Calculated properties

crystal; space group; system; functional; net magnetic moment of the simulation cell (spin only) [Bohr magnetons]; maximum site-projected spin moment [Bohr magnetons]
Sc4Cu4PO7; P-6m2; middle pair; r2SCAN; 2; 0.278